Simulation summary

1. amorphous SiO2 with 4.1 OH groups per square nanometer, reaction O-H* + O-MoOCl3* → (O)2MoOCl2* + HCl (later ligand exchange; following O-H* + MoOCl4 → O-MoOCl3* + HCl; the grafted Mo is bonded to one O and one OH of the surface), slab model with a 1.45 nm² lateral cell: ωB97M-V//r2SCAN+rVV10 (remark: not checked against measurements; one patch of a glass that a learned potential made) E_rxn to fully separated products 0.62 eV, reaction energy ΔE before by-product desorption, products adsorbed 0.38 eV, desorption energy of the gaseous product 0.24 eV
2. sapphire (Al2O3), point defect Nb_Al, charge state -1, 3 unpaired electrons, free-carrier scattering neglected, directionally averaged: HSE06 (partly with r2SCAN force constants) + T-matrix and Boltzmann transport (remark: the same calculation in r2SCAN missed its lab check on dopants that give free carriers; the defect's scattering is probably a little low; leaves out scattering by the defect's spin or reorientation) lattice contribution to the thermal conductivity at 300 K with 1 × 10¹⁷ defects per cm³ 37.3 W m⁻¹ K⁻¹, lattice thermal conductivity at 300 K for a defect concentration of 1 × 10¹⁸ cm⁻³ 37.1 W m⁻¹ K⁻¹, k_L (300 K, defect conc. 1e19 cm⁻³) 35.5 W m⁻¹ K⁻¹, lattice thermal conductivity at 300 K for a defect concentration of 1 × 10²⁰ cm⁻³ 27.3 W m⁻¹ K⁻¹, lattice thermal conductivity at 300 K for a defect concentration of 1 × 10²¹ cm⁻³ 13.5 W m⁻¹ K⁻¹